DFT results

COSe in R3m, at 1 GPa | rVV10 (remark: doubtful) | mean electron effective mass: 1.20 m_e
C$_{16}$H$_{11}$ClO in P1, -0.5% biaxial strain in the (001) plane | rVV10 (remark: doubtful) | mean electron effective mass: 6.27 m_e